Compound	Space group	Method	Calculated band-gap energy [eV]
InGa2AsSe3	Pmm2	r2SCAN+rVV10	0.7